Q: What does r²SCAN give for MgTiIn2 [No. 123]?
A: The plasma frequency is 2.92 eV, the r.m.s. Fermi speed is 5.48 ×10⁵ m/s, the electrical resistivity times electron MFP is 34.1 ×10⁻¹⁶ Ω m², the ωp,min is 2.46 eV, the largest principal plasma frequency is 3.67 eV and the resistivity × MFP along the best axis is 20.2 ×10⁻¹⁶ Ω m².

Task: estimate the r²SCAN result for Rh4GaAs [No. 26].
Answer: plasma frequency 2.45 eV, r.m.s. Fermi speed 1.98 ×10⁵ m/s, electrical resistivity times electron MFP 18.1 ×10⁻¹⁶ Ω m², ωp,min 2.30 eV, largest principal plasma frequency 2.58 eV and resistivity × MFP along the best axis 16.9 ×10⁻¹⁶ Ω m²

Q: What does r²SCAN give for Nb6Mo2Ga [No. 164]?
A: The plasma frequency is 3.54 eV, the r.m.s. Fermi speed is 3.71 ×10⁵ m/s, the electrical resistivity times electron MFP is 15.8 ×10⁻¹⁶ Ω m², the ωp,min is 3.46 eV, the largest principal plasma frequency is 3.70 eV and the resistivity × MFP along the best axis is 14.9 ×10⁻¹⁶ Ω m².

Q: What does r²SCAN give for HfTi3Bi3 [No. 148]?
A: The plasma frequency is 1.80 eV, the r.m.s. Fermi speed is 2.55 ×10⁵ m/s, the electrical resistivity times electron MFP is 41.1 ×10⁻¹⁶ Ω m², the ωp,min is 1.63 eV, the largest principal plasma frequency is 1.89 eV and the resistivity × MFP along the best axis is 36.1 ×10⁻¹⁶ Ω m².

Task: estimate the r²SCAN result for TiVPt2 [No. 123].
Answer: plasma frequency 4.02 eV, r.m.s. Fermi speed 4.26 ×10⁵ m/s, electrical resistivity times electron MFP 14.4 ×10⁻¹⁶ Ω m², ωp,min 3.71 eV, largest principal plasma frequency 4.57 eV and resistivity × MFP along the best axis 10.9 ×10⁻¹⁶ Ω m²

Q: What does r²SCAN give for La4Pt2O [No. 139]?
A: The plasma frequency is 2.75 eV, the r.m.s. Fermi speed is 3.28 ×10⁵ m/s, the electrical resistivity times electron MFP is 24.4 ×10⁻¹⁶ Ω m², the ωp,min is 1.49 eV, the largest principal plasma frequency is 3.20 eV and the resistivity × MFP along the best axis is 18.9 ×10⁻¹⁶ Ω m².

Task: estimate the r²SCAN result for Mg6CuZn [No. 139].
Answer: plasma frequency 7.50 eV, r.m.s. Fermi speed 10.9 ×10⁵ m/s, electrical resistivity times electron MFP 10.0 ×10⁻¹⁶ Ω m², ωp,min 7.49 eV, largest principal plasma frequency 7.51 eV and resistivity × MFP along the best axis 10.0 ×10⁻¹⁶ Ω m²

Task: estimate the r²SCAN result for Y2Ni4AgGe3 [No. 115].
Answer: plasma frequency 4.27 eV, r.m.s. Fermi speed 4.25 ×10⁵ m/s, electrical resistivity times electron MFP 12.1 ×10⁻¹⁶ Ω m², ωp,min 3.76 eV, largest principal plasma frequency 4.50 eV and resistivity × MFP along the best axis 10.7 ×10⁻¹⁶ Ω m²

Q: What does r²SCAN give for Dy3Pd2Ga9 [Immm]?
A: The plasma frequency is 2.79 eV, the r.m.s. Fermi speed is 5.59 ×10⁵ m/s, the electrical resistivity times electron MFP is 38.9 ×10⁻¹⁶ Ω m², the ωp,min is 2.54 eV, the largest principal plasma frequency is 3.09 eV and the resistivity × MFP along the best axis is 32.2 ×10⁻¹⁶ Ω m².

Q: What does r²SCAN give for Ba8PdAu2In [No. 10]?
A: The plasma frequency is 1.78 eV, the r.m.s. Fermi speed is 2.51 ×10⁵ m/s, the electrical resistivity times electron MFP is 41.8 ×10⁻¹⁶ Ω m², the ωp,min is 1.72 eV, the largest principal plasma frequency is 1.88 eV and the resistivity × MFP along the best axis is 38.0 ×10⁻¹⁶ Ω m².

Task: estimate the r²SCAN result for SrMgPdSi2 [I-4m2].
Answer: plasma frequency 4.43 eV, r.m.s. Fermi speed 7.03 ×10⁵ m/s, electrical resistivity times electron MFP 18.3 ×10⁻¹⁶ Ω m², ωp,min 4.35 eV, largest principal plasma frequency 4.47 eV and resistivity × MFP along the best axis 18.1 ×10⁻¹⁶ Ω m²

Q: What does r²SCAN give for TiMoGa [No. 139]?
A: The plasma frequency is 4.71 eV, the r.m.s. Fermi speed is 5.21 ×10⁵ m/s, the electrical resistivity times electron MFP is 12.1 ×10⁻¹⁶ Ω m², the ωp,min is 4.19 eV, the largest principal plasma frequency is 4.95 eV and the resistivity × MFP along the best axis is 11.6 ×10⁻¹⁶ Ω m².